First-principles data

Calculations on the reaction [CH3O]* + Ru(PhEt)(Et-chd) → [CH3O]Ru(PhEt)* + Et-chd (Ru(PhEt)(Et-chd) = (1-ethyl-1,4-cyclohexadiene)(ethylbenzene)ruthenium) at a full inhibitor layer of trimethoxy(propyl)silane (bound by Si(nPr)(OMe)3 → SiC5H13O2* + CH3O*; 1.7 per nm²), less one molecule per cell, on clean (100) surface of TiN (1.78 nm² cell, gas at 10 Pa) with transition-state theory on r²SCAN+rVV10 (remark: not checked against measurements; a spectator ligand has slipped on or left its metal; from a constrained structure, not a true saddle; with estimated vibrations) yield a log10 A (s⁻¹), reaction from the adsorbed state, 250 °C of 15.7 and a log10 of the forward rate constant from the adsorbed state (s⁻¹) at 250 °C of -13.5. Calculations on a supported Rh cluster of 2 atoms on α-SiO2(101) (cristobalite) with 4.9 single SiOH/nm² (lowest form found, unreacted with the surface) with rev-vdW-DF2 (remark: the same calculation in r2SCAN+rVV10 missed its lab check; rests on an intact structure that is metastable against reacting with the surface) yield an energy per metal atom referenced to the bulk phase of the metal of 3.87 eV and an E_bind per atom, free-atom reference (positive = stable) of 2.24 eV. Calculations on the reaction CHCHCHCHC* + O* → CCHCHCHC* + OH* on Ru(10-11) with harmonic transition-state theory on rev-vdW-DF2 (remark: this method missed its lab check on barriers) yield a log10 of the forward rate constant in s⁻¹ at 200 °C, per site at unit coverages of 0.1, a log10 of the forward rate constant in s⁻¹ at 300 °C, per site at unit coverages of 2.4, a log10 of the forward rate constant in s⁻¹ at 400 °C, per site at unit coverages of 4.0 and a log10 of the reverse reaction rate per site in s⁻¹ at unit coverages and 300 °C of 4.6. With scalar-relativistic Hartree-Fock, we obtain for the Mo + Te system (two neutral atoms in free space) (lowest electronic state found, relative to the separate atoms) (remark: not checked against measurements) an E_int at R = 2.4 Å of -0.232 eV. With ωB97M(2)//PBE0-D3(BJ), we obtain for gaseous MoOCl an energy of the broken-symmetry doublet relative to the quartet of 48.1 kJ/mol. With B2GP-PLYP-D3(BJ)//ωB97X-D3(BJ), we obtain for the dissociation of SeH(NCO) into Se(NCO) and H in the gas phase (remark: not checked against measurements) a BDE at 0 K of 2.90 eV. Calculations on the gas-phase reaction [InH2(OH)]2 → 2 InH2(OH) with PBE0-D3(BJ) (remark: not checked against measurements) yield a 298 K dissociation enthalpy of 193.6 kJ/mol and a reaction entropy at a temperature of 298 K and a pressure of 1 bar of 180 J/(mol K). Calculations on the reaction cyclo[CH2CH2CHCHCH]* → CpH* + H* on Ni-terminated δ-Ni2Si(100) (axes b < a < c) with r²SCAN+rVV10//rev-vdW-DF2 (remark: the same calculation in rev-vdW-DF2 missed its lab check) yield an E_TS − E_IS, with the adsorbed reactant as initial state of 0.06 eV.